Simulation summary

## β-Ag2Te (space group P21/c), (001) surface, thickness t = 3.8 Å
hybrid DFT (HSE06) results
conduction band minimum below the vacuum level: 3.47 eV

## ordered In0.5Ga0.5As0.5Sb0.5 (space group Pmm2), (100) surface, thickness t = 15.3 Å
DFT (PBE) results
conduction band minimum below the vacuum level: 4.25 eV

## MgZnNF (space group P-6m2), (11-20) surface, thickness t = 5.3 Å
DFT (PBEsol) results
conduction band minimum below the vacuum level: 3.23 eV

## NbVO5 (niobium vanadium oxide) (space group Cm), (010) surface, thickness t = 7.4 Å
DFT (PBEsol) results
conduction band minimum below the vacuum level: 5.04 eV

## CuGaSSe (space group Cc), (010) surface, 3.9 Å film
DFT (LDA) results
conduction band minimum below the vacuum level: 3.89 eV

## GeSnO4 (space group Cmmm), (010) surface, 10.0 Å film
HSE06@PBE results
conduction band minimum below the vacuum level: 5.92 eV

## wurtzite CdSe, (10-10) surface, thickness t = 3.7 Å
PBE+D3(BJ) results
conduction band minimum below the vacuum level: 3.77 eV
measured: CdSe (wurtzite, P63mc): electron affinity = 4.95 eV (300 K)

## In2Al3P2As3 (space group R3m), (11-20) surface, 8.1 Å film
DFT (LDA) results
conduction band minimum below the vacuum level: 4.37 eV

## ordered Hf0.5Ti0.5O2 (space group C2/m), (100) surface, thickness t = 10.1 Å
DFT (PBEsol) results
conduction band minimum below the vacuum level: 3.66 eV

## 1T-HfS2 (space group P-3m1), nanosheet, layer number N = 1
hybrid DFT (HSE06) results
conduction band minimum below the vacuum level: 4.94 eV

## BN (space group P-6m2), nanosheet, thickness of 2 layers
DFT (LDA) results
remark: doubtful
conduction band minimum below the vacuum level: 1.83 eV
measured: BN (cubic, F-43m): electron affinity = -0.3 eV

## stishovite (SiO2) (space group P42/mnm), (100) surface, thickness t = 8.5 Å
PBE0@PBE results
conduction band minimum below the vacuum level: 3.16 eV
measured: SiO2 (amorphous): electron affinity = 0.9 eV (300 K, approximate)

## HfO2 (space group P-3m1), sheet, 2 layers
HSE06@PBE results
conduction band minimum below the vacuum level: 2.55 eV
measured: HfO2 (phase not stated): electron affinity = 2.5 eV

## SnSi3 (space group P2/m), (100) surface, 5.7 Å film, hydrogen-capped
HSE06@PBE results
conduction band minimum below the vacuum level: 3.23 eV

## InGaSb2 (space group P3m1), (11-20) surface, 4.5 Å film
DFT (PBEsol) results
conduction band minimum below the vacuum level: 3.81 eV

## Bi3SbSe3Te3 (space group Pm), nanosheet, thickness of 2 layers
DFT (LDA) results
remark: doubtful
conduction band minimum below the vacuum level: 5.00 eV

## ordered Ga0.5Al0.5N (space group P3m1), (11-20) surface, thickness t = 7.9 Å
PBEsol+D3(BJ) results
conduction band minimum below the vacuum level: 3.69 eV

## Ga5P2As3 (space group R3m), (11-20) surface, 6.0 Å film
DFT (PBE) results
conduction band minimum below the vacuum level: 4.74 eV

## Ta2O5 (tantalum oxide) (space group Cmmm), (010) surface, thickness t = 19.5 Å
DFT (PBEsol) results
conduction band minimum below the vacuum level: 4.72 eV
measured: Ta2O5 (phase not stated): electron affinity = 3.3 eV

## berndtite (SnS2) (space group P-3m1), nanosheet, thickness of 2 layers
TPSS results
conduction band minimum below the vacuum level: 5.18 eV
measured: SnS2 (P-3m1): electron affinity = 4.2 eV

## 2H-ZnS, (11-20) surface, thickness t = 5.7 Å
PBEsol+D3(BJ) results
conduction band minimum below the vacuum level: 3.44 eV
measured: ZnS (cubic, F-43m): electron affinity = 3.9 eV (298 K)

## Ag2HgSiTe4 (space group I-42m), (100) surface, thickness t = 9.3 Å
DFT (LDA) results
conduction band minimum below the vacuum level: 4.96 eV

## LaBO3 (space group Pnma), (010) surface, 7.6 Å film
PBE+D3 results
conduction band minimum below the vacuum level: 2.48 eV

## Mg5ZnO6 (magnesium zinc oxide), (100)-cut slab, film thickness ~13 Å
WC results
conduction band minimum below the vacuum level: 1.47 eV